## Y4Ac2O8IBr (I4/mmm)
DFT (PBEsol) results
energy of formation: -3.25 eV/atom

## VZrBaSrO6 (F-43m)
r2SCAN meta-GGA results
energy of formation: -3.31 eV/atom